Simulation summary

- ordered Zr0.25Ti0.75S2 (R-3m): TM average volume per atom 20 Å^3/atom
- MgRhCuIn (Pmmm): r2SCAN+SOC electronic DOS in a window of about ±0.2 eV centered on the Fermi energy 0.445 states/eV per atom, average electron speed at the Fermi level 6.066 10⁵ m/s